1. BaNi2Cl6 (P2_1/c): PET-OMat, harmonic, on a structure that the potential relaxed and DFT didn't lowest Γ-point optical phonon frequency from a machine-learned potential (negative if imaginary) 29 cm^-1, highest Γ-point phonon frequency without LO-TO splitting (machine-learning potential) 259 cm^-1, phonon ω_min over cell-doubling q (ML potential, < 0 if imaginary) 18 cm^-1, MLIP minimum phonon frequency ω_min (negative if imaginary, otherwise 0) 0 cm^-1, maximum phonon frequency (machine-learning potential) 259 cm^-1, average phonon frequency from a machine-learning interatomic potential 154 cm^-1
2. Mo2Re2H3 (P3m1): DFT (r2SCAN) V/N 10 A^3/atom
3. RuNb2O7 (Pnna): r2SCAN+rVV10 ΔEf -2.3 eV per atom
4. PmUSn3 (Pmma): DFT (r2SCAN) crystallographic density Dx 8.86 g/cm³, energy above the convex hull of competing phases 3 meV atom⁻¹, DOS at the Fermi level 0.62 per eV per atom
5. MgMnTa2Se6 (P1): r2SCAN+rVV10 (remark: the magnetic order is undecided) net magnetization 0.2 μ_B/atom
6. Ni6Pt5 (P1): DFT (r2SCAN) ΔEf -0.1 eV per atom
7. FePdP (Pnma): DFT (r2SCAN) net magnetization 0.0 μ_B/atom
8. Ta2MnC (P63/mmc): a learned potential, on a structure that the potential relaxed and DFT didn't equilibrium volume V0 from ML force field relaxation only (no DFT relaxation) 14.35 A^3/atom, MLIP formation energy (MLIP-relaxed structure, no DFT relaxation) -0.325 eV per atom, ML-potential decomposition energy (negative if stable, structure relaxed by the potential and not by DFT) 213 meV atom⁻¹
9. BaCa2MnPHF4 (R-3m): DFT (r2SCAN) site magnetic moment (max.) 3.89 μ_B, magnetic polarization J 0.00 T, E(lowest non-FM order) − E(FM) -388 meV per magnetic atom
10. Sc2ZrRu (Cmcm): DFT (r2SCAN) net magnetization 0.0 μ_B/atom
11. Cr2V3N3 (I4/mmm): DFT (r2SCAN) bulk modulus B0 218 GPa
12. Co3Zn4 (R-3m): DFT (r2SCAN) bulk modulus B0 133 GPa
13. Cu2HgO4 (P4_2/mmc): r2SCAN+rVV10 calculated Eg 0.2 eV
14. LaHfO (P21/m): DFT (r2SCAN) V/N 19 A^3/atom
15. NiSn2Te3 (P3): r2SCAN+rVV10 V/N 28 A^3/atom
16. dimolybdenum nitride (Mo2N) (Pmmn): DFT (r2SCAN) crystallographic density Dx 9.53 g/cm³, cohesive energy (E_coh) 5.71 eV per atom, DOS at the Fermi level 0.332 per eV per atom; vs observed: Mo2N (fcc, Fm-3m): density = 9.46 g/cm³